Calculations on a surface Si atom (bonded to N and 2 Si, and to O of the adsorbate; 1.5 Å below the adsorbate-free surface's top heavy atom) beside reacted acetic acid (inserted into a surface Si-Si bond) on Si(100)-(2×1) with every dimer capped by one NH₂ and one H, the NH₂ groups aligned on one side of the row (coverage = 0.85/nm2) with PBEsol ΔSCF on r2SCAN+rVV10 geometries (remark: other products may be lower) yield a Si 2p3/2 binding energy (referenced to the vacuum level of the adsorbate-free surface, calibrated to one measured line) of 104.64 eV and a Si 2p3/2 binding energy shift relative to the substrate peak of 1.25 eV.